Simulation summary

Task: estimate the PET-OMat-S (machine-learned potential) result for SrPdAu4 (P-6m2).
Answer: volume per atom 21.2 Å³ per atom

Q: What does PET-OMat-S (machine-learned potential) give for BaHfAs2 (P63/mmc)?
A: The elastic constant C44 is 49.14 GPa, the Poisson's ratio (Hill) is 0.259, the longitudinal wave velocity of the polycrystalline aggregate is 3.947 km s⁻¹, the vt (polycrystal) is 2.250 km s⁻¹ and the Debye temperature ΘD from the average sound velocity is 248.7 K.

Task: estimate the DFT (r2SCAN) result for In3Ga2AlAs6 (P3m1).
Answer: calculated electronic band gap 0.37 eV

Task: estimate the DFT (PBEsol) result for ordered Cs0.5Rb1.5N3I (P4).
Answer: volume per atom 26.6 Å³ per atom

Q: What does GLLB-SC give for GaAl2P2As (P3m1)?
A: The calculated electronic band gap is 2.45 eV.

Task: estimate the hybrid DFT (HSE06) result for Rb2AuH5 (I4mm) (in the Cs2AuH5 lattice).
Answer: calculated electronic band gap 2.64 eV

Task: estimate the DFT-LDA result for ordered HfS0.75Se0.75Te0.5 (P3m1) (remark: doubtful: it includes the strain energy of another functional's geometry).
Answer: E_form -1.31 eV atom⁻¹

Task: estimate the hybrid DFT (HSE06) result for BaBi2Al2O7 (R32).
Answer: E_form -2.29 eV atom⁻¹

Q: What does hybrid DFT (HSE06) give for Rb2K2OBr2 (I4/mmm)?
A: The lattice constant a is 5.225 Å, the lattice parameter c is 17.43 Å, the mass density is 2.966 g/cm^3 and the mean nearest-neighbor separation is 2.910 Å.

Task: estimate the DFT (r2SCAN) result for ordered Mg0.25Cd0.25Zn0.5S (I-42m).
Answer: volume per atom 21.7 Å³ per atom

Task: estimate the hybrid DFT (HSE06) result for AuMgCuZn (F-43m) (remark: doubtful: it includes the strain energy of another functional's geometry).
Answer: E_form -0.25 eV atom⁻¹

Task: estimate the DFT (r2SCAN) result for B4P2AsSb (P-4m2).
Answer: lattice constant a 3.368 Å, lattice parameter c 9.603 Å, mass density 4.601 g/cm^3 and mean nearest-neighbor separation 2.036 Å